DFT results

According to RPBE on r2SCAN geometries, slip by 1/2[1-10] on (111) in CoSi2 (space group Fm-3m) (between atomic planes 1.57 Å apart, under 2% tensile biaxial strain in the plane) (remark: not checked against measurements) has an unstable SFE with both in-plane and out-of-plane relaxation of 1192 mJ/m².

At the DFT-r2SCAN level, shear displacement of 1/2[11̄1] across the (110) slip plane in RuAl (space group Pm3̄m) (under 3% compressive strain along the plane's normal, counting the work against that constant stress) (remark: not checked against measurements; this method probably overstates the magnetism) shows an unstable SFE with both in-plane and out-of-plane relaxation of 1222 mJ/m² and a normalized displacement at the GSFE curve maximum, with sideways relaxation also allowed of 0.48.

At the DFT-r2SCAN level, shear displacement of 1/3[21̄1̄0] across the (0001) slip plane in CdS (space group P6₃mc) (in the shuffle set) (remark: not checked against measurements) shows an unstable stacking-fault energy, relaxed only along the normal of 560 mJ/m², a fractional slip displacement at the energy maximum, relaxed only along the plane normal of 0.5 and an ideal shear strength (atoms relaxed only normal to the slip plane) of 4.55 GPa.

According to PBEsol on r2SCAN geometries, shear displacement of 1/2[11̄0] across the (111) slip plane in GaP (space group F4̄3m) (in the shuffle set) (remark: not checked against measurements) has an unstable stacking-fault energy, relaxed only along the normal of 1381 mJ/m².

According to PBEsol on r2SCAN geometries, slip by 1/3[2-1-10] on (0001) in SiC (space group P63mc) (in the shuffle set) (remark: not checked against measurements) has an unstable SFE with both in-plane and out-of-plane relaxation of 3573 mJ/m².

According to DFT-r2SCAN, shear displacement of 1/2[11̄0] across the (110) slip plane in AlSb (space group F4̄3m) (remark: not checked against measurements) has an unstable SFE with both in-plane and out-of-plane relaxation of 1184 mJ/m² and a normalized displacement at the GSFE curve maximum, with sideways relaxation also allowed of 0.5.

According to HSE06 on r2SCAN geometries, shear displacement of 1/6[112̄] across the (111) slip plane in CdSe (space group F4̄3m) (in the glide set) (remark: not checked against measurements) has an unstable stacking-fault energy, relaxed only along the normal of 559 mJ/m² and a generalized stacking fault energy (GSFE) at the end of the slip path, relaxed only normal to the fault plane of 1.8 mJ/m².

According to LDA on r2SCAN geometries, shear displacement of 1/3[11̄00] across the (0001) slip plane in Re (space group P6₃/mmc) (remark: not checked against measurements) has an unstable stacking-fault energy, relaxed only along the normal of 762 mJ/m² and a generalized stacking fault energy (GSFE) at the end of the slip path, relaxed only normal to the fault plane of 230 mJ/m².